PBE+D3(BJ) predicts that rhombohedral triniobium octabromide [R-3m] ((0001) plane strained biaxially by +1%) has an energy relative to the unstrained cell of 1.710 meV/atom and a mean in-plane stress, positive in tension of 1.173 GPa.

DFT-PBEsol gives rhombohedral La4Ti3O12 [R-3] a mean electron mass of 1.60 electron masses.

AM05 predicts that trigonal MnNbP2 [P-3m1] (at 1.5 GPa) has a volume of 13.6 Å³ per atom.

HSEsol gives monoclinic Sn4S2TeSe [Pm] (same cell size and shape as Ge4S2TeSe) a calculated band gap of 0.00 eV.

DFT-PBEsol gives orthorhombic ScVSiGe [Pmc21] a volume of 15.6 Å³ per atom.

TPSS gives hexagonal Hf3CN2 [P6322] a density of states within about 0.4 eV of the Fermi level of 0.275 states/eV per atom.

SevenNet-0 (machine-learned potential) predicts that orthorhombic YAuTi2O6 [Pmn21] (remark: without LO-TO splitting) has a top optical phonon of 659 cm⁻¹.

DFT (r2SCAN) gives orthorhombic Ta2W2CN3 [Imm2] (under uniaxial strain of +1.2% in the [100] direction) a calculated band gap of 0.00 eV.

DFT-PBE gives rhombohedral Y2ScAlN4 [R-3m] ((10-10) plane strained biaxially by +1.5%) a volume of 12.6 Å³ per atom.

DFT-PBEsol gives ScInO3 [R32] (-0.5% uniaxial strain along [1-100]) an energy relative to the unstrained cell of 0.194 meV/atom and a uniaxial stress, positive in tension of -0.977 GPa.

DFT-PBE predicts that trigonal Mg3SeTe2 [P3m1] has an elastic constant C13 of 24.26 GPa, an elastic constant C33 of 63.67 GPa, an elastic constant C44 of 11.53 GPa, a Poisson's ratio (Hill average) of 0.337, a longitudinal speed of sound in a polycrystal of 3.937 km/s and a transverse speed of sound in a polycrystal of 1.952 km/s.

hybrid DFT (HSE06) predicts that S [P3121] has a calculated band gap of 2.94 eV. Experiment gives S (native sulfur, Fddd) a band gap of 2.6 eV (approximate).